Simulation summary

Task: estimate the r²SCAN result for antiperovskite Pr$_{3}$AlC.
Answer: Drude plasma frequency 1.97 eV, rms Fermi velocity ⟨v_F²⟩^(1/2) 3.24 ×10⁵ m/s and figure of merit ρ$_{0λ}$ 44.2 ×10⁻¹⁶ Ω m²

Task: estimate the r2SCAN shifted to the HSE06 gap result for TlGaSiO$_{4}$ (P6$_{3}$).
Answer: threshold energy for direct absorption of 1 per micrometer 5.39 eV, computed absorption edge offset above E$_{g}$ 0.02 eV, threshold energy for direct absorption of 10 per micrometer 5.47 eV, α at 589 nm (direct transitions only) 0.00 per μm and photovoltaic efficiency limit of a 0.5 μm film from direct optical transitions 0.0 %

Task: estimate the r2SCAN+U result for Tl$_{2}$Pu$_{3}$TeO$_{12}$ (P-1).
Answer: Pu 5f electron count per atom (filled states) 4.8, occupied Pu 5f band centre relative to the VBM -1.96 eV, Te 5s electron count per atom (filled states) 0.7, occupied Te 5s band centre relative to the VBM -9.39 eV, Te 5p electron count per atom (filled states) 1.2 and occupied Te 5p band centre relative to the VBM -5.52 eV

Task: estimate the r2SCAN+rVV10 result for C$_{5}$H$_{11}$IN$_{2}$OS (P-1).
Answer: elastic tensor component C$_{24}$ -0.4 GPa, elastic tensor component C$_{25}$ 1.1 GPa, elastic tensor component C$_{26}$ 0.4 GPa, elastic tensor component C$_{34}$ 0.4 GPa, elastic tensor component C$_{35}$ -2.1 GPa and elastic tensor component C$_{36}$ -3.1 GPa

Q: What does r2SCAN+rVV10 give for KSmIn$_{2}$I$_{6}$ (R3)?
A: The ΔE(VB1–VB2) is 0.53 eV.

Task: estimate the HSE06 result for K2AtBr (R-3m).
Answer: computed lowest direct bandgap 4.06 eV, bandgap calculated with spin–orbit coupling (SOC) 3.15 eV and computed minimum vertical band gap in the presence of SOC 3.15 eV

Q: What does r2SCAN+rVV10 give for Cs$_{2}$SrThSe$_{4}$ (P2/m)?
A: The Sr-site V$_{zz}$ is 3.04 ×10²¹ V/m², the (V$_{xx}$ − V$_{yy}$)/V$_{zz}$ at the Sr site is 0.30, the magnitude of e²qQ/h at the Sr site is 22.4 MHz, the highest pure quadrupole resonance frequency of strontium is 3.71 MHz, the Th-site V$_{zz}$ is 17.7 ×10²¹ V/m² and the (V$_{xx}$ − V$_{yy}$)/V$_{zz}$ at the Th site is 0.90.

Task: estimate the r²SCAN result for Hf$_{4}$Ga$_{2}$CN (P-3m1).
Answer: mean atoms-in-molecules (AIM) basin volume for Hf 13.7 Å3, mean atoms-in-molecules (AIM) basin volume for Ga 22.9 Å3, mean atoms-in-molecules (AIM) basin volume for C 13.6 Å3 and mean atoms-in-molecules (AIM) basin volume for N 12.1 Å3

Task: estimate the r²SCAN result for Ag$_{5}$Al$_{3}$ (P1).
Answer: unscreened Drude plasma energy 6.61 eV, smallest principal value of unscreened ħω_p 6.23 eV, lowest-energy plasmon 9.68 eV, −ε$_{1}$/ε$_{2}$ at 633 nm 0.77, solar absorptance α$_{s}$ (opaque) 25 % and T$_{vis}$ of a 10 nm film 20 %

Task: estimate the r²SCAN result for YMg$_{4}$Co (Pmma).
Answer: elastic tensor component C$_{11}$ 72.1 GPa, elastic tensor component C$_{12}$ 46.8 GPa, elastic tensor component C$_{13}$ 25.6 GPa, elastic tensor component C$_{22}$ 64.8 GPa, elastic tensor component C$_{23}$ 34.4 GPa and elastic tensor component C$_{33}$ 94.7 GPa

Task: estimate the r²SCAN result for Mn$_{6}$Ge$_{2}$N (P-4m2).
Answer: formation energy per atom -0.27 eV per atom

Task: estimate the r2SCAN+rVV10 result for Pb$_{4}$SBr$_{6}$ (Cm).
Answer: occupied Br 4p band centre relative to the VBM -2.02 eV